Relaxed structures from a DFT study of an extra He atom in amorphous Ti35Al15N50

They can include metastable forms, forms that only their symmetry keeps from distorting, and reference structures, such as a clean host or a free molecule. Many lattices were held, and may come from another functional. Learned potentials proposed many of the starting structures, and made any amorphous part.

A cell of the glass with one added He atom (18 Al, 1 He, 60 N and 42 Ti atoms), relaxed in r2SCAN:
121
Lattice="10.8072 0.0812 0.0306 0.0777 10.971 -0.2084 0.0383 -0.2111 11.323" pbc="T T T"
N 9.196 7.589 -0.103
N 5.07 0.477 0.035
Ti 9.82 4.015 -0.022
N 1.021 4.147 -0.001
Ti 5.788 5.049 0.026
Al 3.465 6.928 -0.037
N 7.912 4.753 0.258
N 0.767 0.977 0.452
Ti 9.355 1.357 0.767
N 5.273 7.125 0.805
N 7.335 1.924 0.897
Ti 5.456 2.344 0.945
N 3.169 9.831 0.901
Al 2.349 4.769 1.135
Ti 9.261 9.449 1.136
N 0.411 9.155 1.449
Al 1.568 10.656 1.393
Ti 4.652 10.74 1.496
Ti 9.114 6.548 1.728
N 9.749 2.968 1.86
N 5.6 4.228 1.886
Ti 7.725 3.704 1.977
Ti 6.291 8.35 2
Ti 1.309 7.541 2.23
N 2.888 6.244 2.251
N 9.12 0.189 2.371
N 4.294 1.601 2.432
N 8.268 8.228 2.421
Ti 4.847 5.973 2.528
N 1.929 3.737 2.676
N 10.844 6.37 2.879
Ti 10.506 4.31 2.961
He 3.649 8.586 2.98
N 5.943 10.083 2.978
Al 2.52 2.053 3.101
N 8.505 5.306 3.3
N 1.498 0.504 3.36
Ti 7.967 10.15 3.379
Ti 4.914 3.318 3.519
Ti 9.389 1.754 3.624
N 5.776 7.297 3.742
Al 2.57 5.072 3.852
Ti 0.414 10.147 4.024
Ti 7.772 7.151 4.093
N 1.364 8.25 4.061
Ti 5.079 0.673 4.291
N 4.36 5.01 4.312
N 10.273 3.299 4.576
N 3.52 2.213 4.721
Al 7.005 2.314 4.755
Al 0.392 6.807 4.794
Ti 5.669 9.009 4.806
N 9.588 0.18 5.004
N 7.724 9.037 4.996
N 3.997 10.162 4.956
Ti 8.43 4.5 5.114
Ti 2.529 0.581 5.327
N 1.606 5.381 5.43
Al 5.395 6.099 5.369
Ti 2.554 8.887 5.48
N 7.227 6.044 5.835
N 1.154 10.252 5.935
Al 0.38 3.991 5.959
Ti 8.048 10.886 5.964
N 6.026 1.117 6.09
N 10.049 7.575 6.133
Ti 4.376 2.523 6.464
Ti 10.611 1.058 6.727
N 9.647 4.811 6.731
Ti 7.939 7.983 6.7
Ti 4.799 10.778 6.776
N 5.84 8.873 6.926
N 4.62 6.192 7.031
Al 2.877 5.395 7.067
N 3.093 1.064 7.167
Ti 10.476 9.241 7.22
N 8.814 1.602 7.288
N 0.612 2.703 7.28
N 2.753 8.406 7.303
Ti 6.954 2.06 7.675
N 8.529 9.723 7.696
N 3.496 3.754 7.756
Ti 10.216 6.293 7.847
Al 4.476 7.856 7.803
Ti 6.779 5.485 7.853
Ti 2.216 10.381 7.861
Al 2.218 2.406 8.092
Ti 9.516 3.416 8.308
N 1.558 5.835 8.336
N 8.296 6.843 8.345
N 0.182 0.088 8.445
Ti 6.619 9.931 8.432
N 7.55 3.794 8.506
N 4.307 10.401 8.73
N 10.712 8.131 8.839
Ti 1.934 7.708 8.908
Ti 8.966 0.513 9.036
N 6.937 0.891 9.392
Ti 8.802 8.587 9.442
N 10.072 5.004 9.547
Ti 4.878 1.155 9.675
Al 3.862 3.725 9.656
N 6.327 5.956 9.692
N 2.851 2.111 9.827
N 4.036 7.811 9.763
N 1.793 9.524 9.835
Al 1.066 5.285 10.044
N 9.523 2.255 10.149
Ti 8.4 5.894 10.15
N 6.885 8.995 10.138
Al 0.477 10.762 10.056
Ti 7.477 2.684 10.336
Al 3.592 9.621 10.346
N 5.453 3.063 10.42
Al 5.791 7.559 10.395
N 9.49 10.266 10.628
Ti 0.295 8.162 10.843
Al 1.563 2.214 11.063
N 3.639 4.891 11.053
N 1.602 6.8 11.1
Ti 7.085 -0.083 11.162

A cell of the glass with one added He atom (18 Al, 1 He, 60 N and 42 Ti atoms), relaxed in r2SCAN:
121
Lattice="10.8072 0.0812 0.0306 0.0777 10.971 -0.2084 0.0383 -0.2111 11.323" pbc="T T T"
N 1.643 7.084 -0.093
N 9.221 7.591 -0.105
Ti 9.935 3.97 0.033
N 1.198 4.134 -0.019
Ti 5.957 5.042 0.024
N 7.961 4.72 0.256
Al 3.397 7.717 0.251
N 0.825 1.037 0.546
N 5.14 6.953 0.635
Ti 9.357 1.315 0.803
N 7.266 1.879 0.828
Ti 5.169 2.342 0.838
N 3.282 9.493 0.971
Ti 9.245 9.412 1.125
Al 1.655 10.575 1.347
N 3.179 2.809 1.359
Al 2.184 4.422 1.513
Ti 4.841 10.579 1.475
N 0.395 9.177 1.584
Ti 9.056 6.497 1.704
N 5.63 4.225 1.821
N 9.699 2.937 1.907
Ti 7.657 3.614 1.906
Ti 6.203 8.212 1.909
N 2.799 6.045 2.33
Ti 1.246 7.483 2.263
N 9.035 0.151 2.388
N 8.174 8.171 2.357
N 5.019 1.324 2.517
Ti 4.729 5.871 2.51
Al 2.324 2.159 2.944
Ti 10.358 4.325 3.049
N 10.709 6.43 2.973
N 5.915 9.856 3.022
N 1.468 3.799 3.127
N 8.373 5.284 3.249
N 1.574 0.467 3.301
Ti 7.878 10.024 3.309
Ti 4.912 3.194 3.357
Ti 9.315 1.696 3.645
N 5.666 7.194 3.677
Ti 7.66 7.085 4.023
Ti 0.487 10.154 3.965
Al 2.482 5.033 4.066
N 1.402 8.246 4.11
Ti 5.206 0.533 4.247
N 3.562 2.123 4.445
N 4.308 4.806 4.425
Al 6.998 2.298 4.737
N 9.997 3.352 4.69
Al 0.333 6.861 4.83
Ti 5.628 8.9 4.856
N 7.777 8.981 4.949
N 4.012 10.103 4.93
N 9.693 0.219 5.018
Ti 8.325 4.458 5.041
Ti 2.646 0.587 5.228
Al 5.226 6.133 5.34
N 1.416 5.438 5.547
Ti 2.613 8.823 5.522
N 7.093 6.104 5.818
N 1.232 10.429 5.844
Ti 8.131 10.88 5.906
Al 0.188 4.051 6.008
N 6.068 1.206 6.051
Ti 4.451 2.744 6.186
N 10.092 7.598 6.248
N 3.946 7.014 6.396
Ti 10.683 1.117 6.732
Ti 8.08 8.031 6.679
N 9.419 4.849 6.845
Ti 4.792 -0.048 6.884
N 5.883 8.969 6.885
N 3.192 1.317 6.99
Al 2.705 5.658 6.994
N 8.895 1.602 7.318
N 0.657 2.808 7.294
Ti 10.74 9.257 7.299
N 2.262 8.746 7.439
Ti 6.985 2.073 7.649
N 3.623 4.076 7.587
Ti 7.522 5.347 7.595
N 8.61 9.737 7.666
Al 4.264 8.334 7.757
Ti 10.309 6.364 7.942
Ti 2.304 10.747 7.934
Al 2.372 2.678 8.038
Ti 9.593 3.338 8.423
N 8.384 6.913 8.401
Ti 6.659 9.948 8.389
N 0.212 0.116 8.451
N 1.569 5.956 8.459
N 4.339 10.373 8.544
N 7.667 3.687 8.668
Al 5.219 4.153 8.684
Ti 8.986 0.462 9.028
N 10.73 8.191 8.956
Ti 1.931 7.83 9.06
N 6.918 0.901 9.359
N 6.148 5.743 9.362
Ti 8.812 8.593 9.464
Ti 4.682 1.303 9.557
N 2.692 1.708 9.593
N 10.139 4.993 9.64
N 3.984 7.941 9.691
N 6.804 8.894 10.041
N 1.854 9.667 10.019
Al 5.704 7.377 10.134
N 9.533 2.205 10.214
Al 1.109 5.36 10.175
Ti 8.479 5.876 10.167
Al 0.485 -0.017 10.299
N 5.342 3.199 10.35
He 3.52 5.091 10.305
Al 3.715 9.815 10.306
Ti 7.488 2.608 10.359
N 9.517 10.281 10.645
Ti 0.296 8.268 10.94
Ti 6.955 -0.11 11.117
N 4.859 0.256 11.225
Al 2.016 2.169 11.258

A cell of the glass with one added He atom (18 Al, 1 He, 60 N and 42 Ti atoms), relaxed in r2SCAN:
121
Lattice="10.8072 0.0812 0.0306 0.0777 10.971 -0.2084 0.0383 -0.2111 11.323" pbc="T T T"
N 9.221 7.6 -0.081
N 1.051 4.166 0.045
Al 3.496 6.975 -0.044
N 5.021 0.481 0.07
Ti 9.842 4.042 0.066
Ti 5.765 5.058 0.147
N 7.898 4.788 0.307
N 0.793 0.988 0.506
Ti 9.349 1.379 0.812
N 5.271 7.119 0.817
N 7.319 1.915 0.959
Ti 5.433 2.34 0.971
N 3.191 9.735 0.973
Al 2.373 4.802 1.168
Ti 9.265 9.508 1.177
Al 1.598 10.649 1.432
N 0.417 9.17 1.462
Ti 4.632 10.731 1.554
Ti 9.12 6.573 1.72
N 9.733 2.986 1.908
N 5.578 4.255 1.916
Ti 6.272 8.434 1.923
Ti 7.693 3.707 1.98
N 2.878 6.268 2.299
Ti 1.343 7.594 2.281
N 9.113 0.209 2.43
N 8.24 8.296 2.399
N 4.291 1.63 2.473
Ti 4.828 6.036 2.6
N 1.909 3.762 2.715
Ti 10.536 4.342 2.944
N 10.827 6.424 2.885
N 5.929 10.113 3.03
Al 2.529 2.082 3.147
N 8.452 5.361 3.23
N 1.515 0.522 3.401
Ti 7.919 10.18 3.408
Ti 4.958 3.305 3.549
N 5.807 7.402 3.584
Ti 9.351 1.778 3.683
Al 2.555 5.088 3.901
Ti 7.724 7.196 4.051
N 1.363 8.278 4.099
Ti 0.433 10.198 4.099
Ti 5.078 0.672 4.341
N 4.355 5.012 4.286
N 10.166 3.418 4.595
N 3.529 2.239 4.774
Al 0.351 6.841 4.799
Ti 5.636 8.94 4.82
Al 6.961 2.307 4.853
Ti 8.358 4.479 4.939
N 7.706 9.08 5.008
N 3.981 10.126 4.971
N 9.613 0.259 5.06
Ti 2.546 0.592 5.369
N 1.491 5.378 5.432
Ti 2.552 8.88 5.546
Al 5.465 5.476 5.697
N 7.248 6.206 5.734
Al 0.239 4.045 6.007
N 1.147 10.273 5.999
Ti 7.992 -0.013 6.226
N 6.022 1.042 6.178
N 6.335 3.745 6.215
N 10.06 7.599 6.195
Ti 4.463 2.548 6.476
N 4.289 6.396 6.725
Ti 7.868 8.043 6.725
Ti 10.618 1.075 6.783
N 9.458 4.816 6.816
Ti 4.758 10.744 6.809
Al 2.748 5.428 7.014
N 5.837 8.891 6.951
N 3.076 1.085 7.204
N 0.583 2.771 7.312
Ti 10.45 9.285 7.257
N 8.806 1.644 7.354
Ti 7.669 5.228 7.428
N 2.751 8.569 7.406
Ti 6.962 2.197 7.688
N 8.509 9.757 7.741
N 3.48 3.82 7.75
Al 4.449 7.855 7.761
Ti 10.276 6.41 7.921
Ti 2.2 10.451 7.936
Al 2.223 2.467 8.074
N 1.506 5.89 8.342
N 8.23 6.867 8.409
N 0.174 0.114 8.518
Ti 9.601 3.345 8.488
He 5.514 5.073 8.522
Ti 6.59 9.958 8.485
N 7.666 3.835 8.772
N 4.339 10.44 8.773
N 10.713 8.175 8.885
Ti 1.941 7.756 8.959
Ti 8.948 0.519 9.09
N 6.921 0.921 9.418
Ti 8.78 8.571 9.479
N 10.112 5.02 9.624
Ti 4.879 1.195 9.709
Al 3.843 3.741 9.666
N 4.135 7.774 9.735
N 2.832 2.141 9.824
N 1.842 9.556 9.896
Al 1.095 5.303 10.079
Al 0.482 10.764 10.122
Ti 8.421 5.869 10.182
N 6.861 9.006 10.157
N 9.546 2.254 10.251
Ti 7.474 2.7 10.394
Al 5.917 7.443 10.391
Al 3.676 9.618 10.389
N 5.44 3.106 10.459
N 9.487 10.278 10.671
Ti 0.292 8.167 10.89
Al 1.567 2.226 11.088
N 3.653 4.933 11.052
N 1.643 6.834 11.091
Ti 7.053 -0.073 11.218

A cell of the glass after its guest was taken out (18 Al, 60 N and 42 Ti atoms), relaxed in r2SCAN:
120
Lattice="10.8072 0.0812 0.0306 0.0777 10.971 -0.2084 0.0383 -0.2111 11.323" pbc="T T T"
N 9.213 7.572 -0.097
N 1.045 4.158 0.037
Al 3.488 6.964 -0.043
N 5.012 0.47 0.066
Ti 9.843 4.035 0.069
Ti 5.769 5.048 0.139
N 7.895 4.782 0.316
N 0.81 0.993 0.508
Ti 9.342 1.368 0.814
N 5.277 7.094 0.823
N 7.315 1.9 0.96
Ti 5.427 2.335 0.97
N 3.193 9.733 0.997
Al 2.357 4.79 1.167
Ti 9.254 9.476 1.169
Al 1.595 10.646 1.442
N 0.407 9.171 1.491
Ti 4.641 10.723 1.56
Ti 9.074 6.545 1.689
N 9.734 2.974 1.906
N 5.574 4.233 1.908
Ti 7.686 3.69 1.983
Ti 6.215 8.383 1.998
N 2.865 6.248 2.305
Ti 1.326 7.585 2.291
N 9.102 0.193 2.418
N 8.197 8.276 2.374
N 4.287 1.622 2.47
Ti 4.799 5.998 2.566
N 1.894 3.749 2.714
Ti 10.51 4.348 2.942
N 10.801 6.433 2.89
N 5.912 10.105 3.051
Al 2.527 2.079 3.15
N 8.434 5.349 3.234
N 1.511 0.523 3.417
Ti 7.91 10.167 3.388
Ti 4.964 3.302 3.551
Ti 9.392 1.744 3.672
N 5.714 7.338 3.738
Al 2.539 5.063 3.903
Ti 7.742 7.196 4.05
N 1.391 8.263 4.121
Ti 0.468 10.175 4.108
Ti 5.063 0.682 4.342
N 4.343 4.982 4.306
N 10.137 3.422 4.595
N 3.548 2.246 4.772
Al 7.002 2.251 4.83
Al 0.352 6.838 4.803
Ti 5.649 9.002 4.842
Ti 8.329 4.453 4.944
N 7.73 9.084 5.004
N 3.984 10.145 4.998
N 9.653 0.243 5.06
Ti 2.569 0.614 5.403
N 1.476 5.365 5.431
Al 5.36 6.085 5.369
Ti 2.586 8.87 5.573
N 7.225 6.215 5.724
Al 0.216 4.043 6.007
N 1.173 10.289 6.007
Ti 8.041 -0.041 6.224
N 6.057 0.995 6.161
N 6.595 3.604 6.216
N 10.044 7.586 6.192
Ti 4.534 2.629 6.446
N 4.192 6.561 6.647
Ti 7.908 8.027 6.724
Ti 10.636 1.07 6.794
N 9.42 4.797 6.825
Ti 4.782 10.783 6.825
Al 2.753 5.459 6.99
N 5.836 8.912 6.962
N 3.124 1.13 7.207
N 0.603 2.776 7.305
Ti 10.469 9.282 7.269
N 8.823 1.631 7.352
Ti 7.57 5.164 7.386
N 2.696 8.613 7.452
Ti 6.992 2.188 7.673
N 3.547 3.877 7.726
N 8.525 9.741 7.749
Al 4.419 7.937 7.803
Ti 10.236 6.389 7.91
Al 2.264 2.519 8.048
Ti 2.218 10.485 7.972
N 1.519 5.883 8.344
N 8.212 6.847 8.395
N 0.184 0.104 8.529
Ti 9.598 3.35 8.486
Ti 6.616 9.952 8.483
N 7.658 3.841 8.803
N 4.324 10.435 8.779
N 10.707 8.158 8.894
Ti 1.911 7.75 8.98
Ti 8.961 0.503 9.098
N 6.931 0.899 9.434
Ti 8.778 8.534 9.481
Al 3.885 3.776 9.646
N 10.109 5.014 9.617
Ti 4.885 1.197 9.708
N 2.849 2.177 9.799
N 4.126 7.782 9.754
N 1.84 9.556 9.925
Al 1.094 5.298 10.075
Ti 8.384 5.814 10.127
Al 0.482 10.76 10.139
N 6.862 8.988 10.15
N 9.549 2.245 10.255
Ti 7.48 2.675 10.397
Al 5.908 7.43 10.388
Al 3.675 9.622 10.409
N 5.451 3.096 10.455
N 9.491 10.262 10.674
Ti 0.28 8.165 10.904
Al 1.578 2.226 11.064
N 3.65 4.924 11.062
N 1.634 6.825 11.106
Ti 7.046 -0.09 11.227

A cell of the glass with one added He atom (18 Al, 1 He, 60 N and 42 Ti atoms), relaxed in r2SCAN:
121
Lattice="10.8903 0.0109 0.2212 0.0112 11.0029 0.2859 0.2182 0.2898 10.8402" pbc="T T T"
N 10.022 4.048 0.315
Ti 1.272 7.575 0.648
Ti 4.424 9.861 0.65
Ti 5.245 2.327 0.652
Ti 7.212 6.853 0.673
N 4.529 4.481 0.815
N 2.938 10.967 0.794
N 0.16 9.323 0.894
N 0.091 6.218 0.997
Ti 4.405 6.617 1.199
N 6.951 8.876 1.249
Ti 10.255 0.138 1.337
N 1.797 3.866 1.373
Ti 7.458 0.594 1.647
N 6.907 2.606 1.731
Ti 0.075 2.821 1.704
Ti 8.908 8.847 1.721
N 9.305 1.669 2.129
Ti 9.407 5.361 2.106
N 4.18 8.485 2.053
Al 2.589 0.692 2.221
N 3.998 1.923 2.224
Ti 6.375 4.586 2.246
Ti 3.534 3.881 2.461
Ti 1.243 5.444 2.533
N 5.998 6.619 2.563
Al 5.921 8.714 2.794
N 0.905 1.19 3.002
N 9.163 7.351 2.984
N 1.419 7.472 3.024
N 8.755 10.315 3.023
Ti 8.365 2.926 3.246
Ti 5.664 2.163 3.36
N 10.593 4.187 3.401
Al 2.898 8.515 3.381
N 6.075 10.895 3.383
Ti 9.837 0.583 3.845
Ti 7.476 6.727 3.836
N 5.088 4.036 3.863
N 8.063 4.86 3.941
N 2.655 5.011 3.899
N 2.91 10.338 3.876
Al 10.669 7.951 4.044
Ti 4.642 5.997 4.114
Al 4.55 11.007 4.447
N 6.809 8.516 4.508
Al 7.462 10.213 4.453
N 7.193 2.231 4.736
Ti 0.425 2.665 4.654
N 10.758 9.654 4.793
Al 1.331 10.773 4.826
Al 9.804 5.004 4.906
N 3.512 7.602 4.973
Ti 1.907 6.315 5.12
Ti 6.597 4.138 5.247
N 10.662 6.595 5.402
Ti 3.432 3.847 5.451
N 6.062 6.081 5.678
N 10.628 0.956 5.818
N 1.989 2.526 5.886
Ti 5.942 1.405 6.035
Ti 8.768 2.151 6.045
N 8.149 10.84 6.078
N 10.212 3.768 6.218
Al 6.621 7.822 6.197
Ti 3.5 9.106 6.32
N 4.767 10.679 6.292
Al 9.892 10.127 6.354
Ti 3.394 1.221 6.649
N 4.834 2.96 6.605
N 2.039 10.518 6.616
N 2.662 5.27 6.795
Ti 4.207 6.509 6.782
N 7.696 3.851 6.983
Ti 1.082 4.059 7.15
Al 10 6.988 7.077
Ti 0.947 1.121 7.231
N 8.074 7.162 7.25
N 5.236 8.297 7.33
N 2.699 7.868 7.65
Al 7.872 0.243 7.654
Ti 6.964 5.554 7.672
N 10.135 8.819 7.672
N 6.025 0.87 7.991
Ti 1.163 9.197 7.973
Al 5.572 9.992 8.055
Ti 3.972 3.976 8.192
Ti 9.398 4.02 8.185
N 10.699 5.713 8.339
Ti 6.843 2.664 8.433
N 5.067 5.6 8.447
N 2.789 1.301 8.529
N 10.966 2.779 8.531
Al 8.43 8.348 8.623
Ti 1.844 6.446 8.678
N 7.322 9.741 8.845
N 0.372 10.818 8.923
N 2.228 4.408 9.296
Ti 4.452 7.757 9.257
Ti 4.604 1.081 9.37
Ti 9.854 1.345 9.476
N 8.424 2.63 9.541
N 5.193 3.049 9.533
N 7.73 5.13 9.476
N 0.754 7.891 9.551
N 4.491 9.756 9.618
Al 0.765 3.447 9.946
Ti 1.772 0.423 10.001
Al 5.889 5.176 10.129
Ti 10.428 9.39 10.222
Ti 10.239 6.367 10.315
N 8.969 7.923 10.399
N 3.07 6.911 10.471
N 5.851 7.146 10.49
Al 7.324 10.329 10.609
N 0.639 1.753 10.789
He 3.08 2.609 10.802
Al 2.929 5.066 10.898
N 6.042 0.629 10.959
Ti 8.315 3.962 11.026
N 9.015 10.989 11.109

A cell of the glass with one added He atom (18 Al, 1 He, 60 N and 42 Ti atoms), relaxed in r2SCAN:
121
Lattice="10.8903 0.0109 0.2212 0.0112 11.0029 0.2859 0.2182 0.2898 10.8402" pbc="T T T"
N 2.973 0.088 0.468
Ti 1.211 7.604 0.583
Ti 4.454 9.94 0.625
Ti 5.21 2.403 0.672
Ti 7.201 6.656 0.677
N 4.495 4.486 0.85
N 0.165 9.333 0.846
Ti 4.38 6.61 1.147
Ti 10.156 0.077 1.188
N 1.749 3.879 1.329
N 10.793 6.381 1.261
N 7.173 8.621 1.468
Ti 7.437 0.538 1.569
N 6.905 2.555 1.748
Ti 0.075 2.794 1.735
Ti 9.194 8.411 1.846
N 4.196 8.509 1.989
N 9.303 1.611 2.116
Ti 9.323 5.324 2.098
Al 2.598 0.718 2.204
N 3.998 1.933 2.231
Ti 6.348 4.535 2.232
Ti 3.488 3.854 2.478
Ti 1.185 5.464 2.507
N 5.916 6.529 2.569
Al 5.898 8.515 2.771
N 8.845 10.2 2.883
N 0.944 1.22 3.042
N 1.451 7.462 3.066
Ti 8.38 2.901 3.231
N 9.271 7.263 3.341
N 6.122 10.951 3.346
Ti 5.676 2.15 3.376
N 10.61 4.176 3.406
Al 2.933 8.528 3.362
Ti 9.876 0.495 3.775
N 5.049 4.016 3.846
Ti 7.464 6.643 3.849
N 2.947 10.353 3.829
N 8.045 4.803 3.914
N 2.6 4.987 3.899
Ti 4.612 5.967 4.104
Al 10.784 7.946 4.223
Al 7.548 10.105 4.244
N 6.762 8.489 4.447
Al 4.593 10.979 4.423
N 7.209 2.3 4.728
Ti 0.482 2.652 4.678
N 10.839 9.682 4.826
Al 1.414 10.799 4.847
Al 9.806 5.037 4.888
N 3.54 7.634 4.973
Ti 1.95 6.332 5.109
Ti 6.428 4.085 5.36
Ti 3.418 3.867 5.465
N 10.781 6.555 5.529
N 6.051 6.1 5.638
N 8.215 10.922 5.783
Ti 6.431 0.964 5.939
N 10.639 0.989 5.858
Ti 8.86 2.142 5.925
N 2.06 2.544 5.943
Al 6.589 7.865 6.136
N 10.19 3.765 6.192
Al 9.88 10.187 6.328
N 4.89 10.62 6.264
Ti 3.556 9.111 6.361
N 4.934 3.117 6.588
N 2.156 10.561 6.611
Ti 3.776 1.28 6.721
N 2.601 5.323 6.802
Ti 4.203 6.532 6.772
N 7.688 4.037 6.919
Ti 0.964 4.131 7.14
Al 10.021 7.027 7.137
Ti 1.138 1.15 7.221
N 8.071 7.268 7.182
N 5.294 8.315 7.375
He 9.005 0.438 7.747
Ti 6.961 5.702 7.688
N 2.76 7.884 7.718
N 10.129 8.906 7.666
N 5.824 0.952 7.957
Ti 6.461 2.845 8.047
Ti 1.256 9.269 8.01
Al 5.633 10.026 8.115
Ti 9.24 3.937 8.186
Ti 3.876 4.095 8.155
N 5.037 5.655 8.428
N 10.623 5.71 8.381
Al 8.42 8.573 8.424
N 2.754 1.293 8.506
N 10.979 2.829 8.519
Ti 1.811 6.458 8.694
N 0.305 10.92 8.837
N 7.309 9.92 8.953
N 8.229 2.362 9.161
Ti 4.403 7.803 9.244
N 2.194 4.432 9.292
Al 7.306 0.713 9.418
Ti 4.469 1.195 9.424
Ti 10.059 1.354 9.536
N 7.692 5.074 9.459
N 0.696 7.866 9.515
N 5.127 3.162 9.562
N 4.472 9.779 9.638
Ti 1.795 0.37 9.969
Al 0.751 3.483 9.969
Al 5.824 5.1 10.093
Ti 10.445 9.436 10.107
Ti 10.135 6.387 10.297
N 8.87 8.017 10.279
N 3.031 6.892 10.487
N 5.82 7.127 10.483
Al 7.741 9.509 10.679
N 0.588 1.761 10.77
N 6.07 0.706 10.883
Al 2.935 5.028 10.878
N 8.858 11.035 10.905
Ti 8.26 3.876 10.985
N 10.174 4.347 11.134

A cell of the glass with one added He atom (18 Al, 1 He, 60 N and 42 Ti atoms), relaxed in r2SCAN:
121
Lattice="10.9604 0.0214 -0.0928 0.0251 11.1713 -0.1283 -0.0965 -0.1298 11.0848" pbc="T T T"
Al 9.007 9.36 0.012
Ti 7.603 6.951 0.224
Ti 4.205 11.051 0.246
N 3.265 3.584 0.255
Al 10.336 4.788 0.465
N 10.849 9.262 0.522
Ti 6.945 0.449 0.565
N 10.887 1.17 0.588
Ti 1.971 1.854 0.657
N 6.039 4.078 0.692
N 5.716 9.803 0.671
N 9.181 6.137 1.137
Ti 4.77 7.863 1.085
N 2.493 0.048 1.275
Ti 1.872 9.303 1.333
N 8.528 10.618 1.395
N 5.178 1.261 1.518
N 7.915 2.044 1.497
N 4.002 5.95 1.532
Al 9.768 2.347 1.59
Ti 10.543 10.933 1.694
N 0.99 7.305 1.775
Ti 7.142 9.202 1.859
N 10.438 3.95 2.182
Ti 3.242 4.08 2.191
N 6.434 7.372 2.152
Ti 10.028 7.633 2.194
Ti 6.26 2.849 2.299
N 1.954 2.486 2.538
N 3.532 8.617 2.532
Ti 2.585 6.806 2.576
Ti 5.783 5.585 2.7
Al 9.091 5.112 2.756
Al 2.274 0.712 3.073
Ti 8.064 0.704 3.136
N 7.4 4.446 3.101
Al 5.271 0.42 3.247
N 9.904 1.198 3.229
N 1.065 10.374 3.177
N 4.652 3.809 3.44
Al 0.859 3.663 3.484
N 6.334 10.067 3.491
N 2.078 5.141 3.655
N 9.245 8.871 3.656
N 10.097 6.31 3.799
Ti 5.147 8.329 3.91
N 6.478 1.731 4.074
Ti 2.394 9.103 4.108
N 3.734 0.764 4.227
N 4.976 6.351 4.404
Al 10.737 9.834 4.426
Al 7.759 9.484 4.615
Ti 0.928 6.539 4.835
Ti 7.383 3.643 4.899
Al 3.515 5.29 4.908
Al 10.217 1.605 5.017
Ti 4.742 2.687 4.99
N 0.465 3.076 5.221
N 0.893 8.451 5.205
Ti 9.028 7.158 5.299
N 8.335 11.038 5.328
N 8.098 5.441 5.538
N 6.866 8.146 5.55
N 3.872 9.258 5.45
N 8.791 2.569 5.793
Ti 6.378 6.276 5.839
Al 3.738 -0.003 5.906
N 10.879 0.025 5.857
Ti 6.892 1.027 5.907
Ti 9.777 4.467 6.056
N 3.556 3.842 6.228
N 2.633 6.435 6.168
N 10.697 6.227 6.398
N 6.256 2.942 6.503
Ti 1.833 2.83 6.555
N 5.397 0.064 6.71
Al 3.043 8.13 6.671
N 9.299 8.694 6.707
Ti 5.692 9.232 6.834
N 2.464 0.907 7.009
Ti 9.421 10.748 6.994
Ti 0.138 8.017 7.126
Al 1.154 10.798 7.185
Al 2.73 5.178 7.431
He 0.18 2.094 7.499
N 6.076 5.636 7.637
Ti 8.159 2.673 7.705
N 1.818 9.108 7.743
Ti 5.116 3.738 7.845
N 1.24 4.213 7.869
N 9.146 4.409 7.927
N 4.424 8.155 8.032
N 6.917 9.733 8.286
N 9.266 1.237 8.395
Ti 10.679 5.548 8.414
Ti 8.647 8.356 8.565
Ti 5.485 0.504 8.701
Al 7.632 5.3 8.737
Al 4.927 6.547 8.73
N 4.299 2.243 8.857
Ti 2.83 1.041 9.012
N 3.652 5.194 9.036
N 10.672 7.544 8.96
Al 3.111 9.025 9.094
Ti 7.931 0.004 9.28
N 9.453 9.941 9.348
N 4.056 10.568 9.375
Ti 0.399 9.439 9.51
N 1.353 2.175 9.804
Ti 1.995 4.052 9.798
N 6.69 1.602 9.938
Ti 10.439 1.791 9.899
Ti 5.904 9.003 9.899
N 5.519 6.959 10.442
N 0.613 5.227 10.463
N 2.119 8.451 10.52
N 9.456 3.215 10.699
Ti 0.6 7.214 10.843
Ti 4.799 2.314 10.856
Ti 7.499 3.055 10.884
Ti 4.58 5.073 10.968
